First-principles data

compound, space group, system, method, remark, result, experiment
alpha-chromium, -, "(311) face, slab thickness = 3.8 Å", DFT (PBEsol), doubtful, WF 4.08 eV, Cr (Im-3m): work function = 4.5 eV (approximate)
Sc2MoGa5, No. 107, "neutral scandium vacancy (V_Sc), 32-atom host supercell", r2SCAN+SOC, -, electronic DOS in a window of about ±0.4 eV centered on the Fermi energy 0.370 states/eV per atom, -
PtTa2S4Se2, C2/m, "sheet, 2 layers", v2-sregTM, -, electronic DOS in a window of about ±0.2 eV centered on the Fermi energy 0.162 states/eV per atom, -
NiCu5In2, No. 123, -, hybrid DFT (HSE06), -, electronic DOS in a window of about ±0.4 eV centered on the Fermi energy 0.281 states/eV per atom, -
Ir8Pd, No. 139, "(110) face, slab thickness = 11.5 Å", PET-MAD-S 1.6 (machine-learned potential), -, surface energy γ 3.16 J m⁻², -
aluminum antimonide, -, "aluminum-site molybdenum (Mo_Al), 1-in-16 replacement", DFT (r2SCAN), -, a-axis lattice constant 6.180 Å; ⟨d⟩ from the doped site to its 4 NNs 2.658 Å; change in average atomic volume 0.172 %, -
NiSb2O6, P42/mnm, "(100) surface, 9.3 Å film", PET-OMat-S (machine-learned potential), -, surface energy γ 1.20 J m⁻², -
Pt3GaO8, No. 166, "neutral gallium self-interstitial (Ga_i), 24-atom host supercell", r2SCAN+D3(BJ), -, largest displacement of a host atom 0.265 Å, -
Cs4PtO4, No. 87, "oxygen-site nitrogen (N_O), 1-in-16 replacement", r2SCAN+D3(BJ), doubtful: it includes the strain energy of another functional's geometry, substitutional energy 3.51 eV, -
Ga4AlP3Sb2, No. 8, "(010) face, slab thickness = 4.0 Å", hybrid DFT (HSE06), -, VBM depth below vacuum 5.72 eV, -
CaPt2AlGe, P4/nmm, "(100) surface, 8.2 Å film", DFT (PBEsol), -, calculated energy gap 0.00 eV, -
Au3Sb2, No. 72, -, DFT (r2SCAN), -, a-axis lattice constant 6.695 Å; b lattice parameter 11.42 Å; lattice parameter c 5.895 Å; volumetric mass density 12.29 g/cm³; mean NN distance 2.757 Å; minimum distance between any two atoms 2.725 Å, -
MgIn3Sn2, -, "film, in (010) orientation,, ca. 14 Å thick, in the ordered crystal's own setting, outermost Sn sites occupied by Sb", hybrid DFT (HSE06), -, WF 3.98 eV, -
Sc4InC2S, No. 187, -, DFT (PBEsol), -, electronic DOS in a window of about ±0.4 eV centered on the Fermi energy 0.365 states/eV per atom, -
FeIr5In4, No. 123, "(101) face, slab thickness = 11.9 Å", DFT (PBEsol), -, electronic DOS in a window of about ±0.2 eV centered on the Fermi energy 0.779 states/eV per atom; spin polarization around the Fermi energy -6.93 %; maximum local spin moment 2.798 Bohr magnetons, -
Sc4RuCo, No. 97, "(100) face, slab thickness = 6.3 Å", DFT (r2SCAN), -, mean NN distance 2.446 Å; film thickness (nucleus to nucleus) 5.097 Å; minimum distance between any two atoms 2.371 Å, -
Al2InGaTeSe3, No. 6, -, r2SCAN+D3(BJ), -, m_h* (harmonic average over directions) 0.346 mₑ, -
Pt2B, P63/mmc, -, PBEsol+SOC, -, electronic DOS in a window of about ±0.4 eV centered on the Fermi energy 0.509 states/eV per atom, -
FeCo3Ni2, No. 12, -, PET-OMat-S (machine-learned potential), -, bulk modulus B 180 GPa, -
delafossite AgAlO2, R-3m, "Ru substituting for Ag, 1 in 7", DFT (PBEsol), -, net spin magnetization integrated over the cell 3 Bohr magnetons, -
Cu2Al, No. 63, "(001) face, slab thickness = 8.5 Å", DFT (LDA), -, electronic DOS in a window of about ±0.2 eV centered on the Fermi energy 0.376 states/eV per atom, -
TiNb2WC2, No. 6, "neutral carbon vacancy (V_C) (next to 2 Nb, 1 Ti and 3 W), 24-atom host supercell", rev-vdW-DF2, -, electronic DOS in a window of about ±0.4 eV centered on the Fermi energy 0.674 states/eV per atom, -
EuPtGe3, No. 107, "(100) face, slab thickness = 8.9 Å", optPBE-vdW, -, magnetization M 1.36 μB/atom, -
LaZn2Ga2, No. 69, -, DFT (r2SCAN), -, a-axis lattice constant 6.074 Å; b lattice parameter 6.080 Å; lattice parameter c 10.57 Å; volumetric mass density 6.963 g/cm³; mean NN distance 2.666 Å; average distance from La to its 16 nearest neighbors 3.341 Å, -
Pb3Sn3SeTe5, No. 10, -, MACE-MPA-0 (machine-learned potential), -, frequency of the lowest Γ-point optical mode (negative values denote imaginary frequencies) -57.92 1/cm, -
Fe3InSn2, Cmmm, -, DFT (PBEsol), not the ground state, C13 52.47 GPa; C33 237.8 GPa; C44 60.25 GPa; maximum local spin moment 1.836 Bohr magnetons; VRH Poisson's ratio 0.261; polycrystalline P-wave velocity 5.023 km s⁻¹, -
Fe5Co3PtNi, No. 99, -, DFT (r2SCAN), -, ΔH_f -0.19 eV per atom, -
CaCu5-type lanthanum pentanickel, -, "nickel-site zinc (Zn_Ni) (6-fold site), dopant: Zn, 6.67%", DFT (PBEsol), -, a-axis lattice constant 4.946 Å; lattice parameter c 3.923 Å; ⟨d⟩ from the doped site to its 6 NNs 2.454 Å; change in average atomic volume 1.377 %, -
LaPd5Ag2, No. 139, "(100) face, slab thickness = 10.4 Å", DFT (r2SCAN), -, surface energy γ 1.31 J m⁻², -
SrCa2Zn3, No. 123, -, r2SCAN+rVV10, -, volume per atom 25.5 Å³ per atom, -
CoZnSnO4, No. 74, "neutral antisite zinc on the cobalt sublattice (Zn_Co), 28-atom host supercell", DFT (r2SCAN), -, electronic DOS in a window of about ±0.4 eV centered on the Fermi energy 0.098 states/eV per atom; spin polarization around the Fermi energy -94.22 %; net spin magnetization integrated over the cell 9 Bohr magnetons; maximum local spin moment 2.624 Bohr magnetons, -
Cs4RuO4, No. 87, "(100) face, slab thickness = 12.8 Å", DFT (r2SCAN), not the ground state, surface energy γ 0.38 J m⁻², -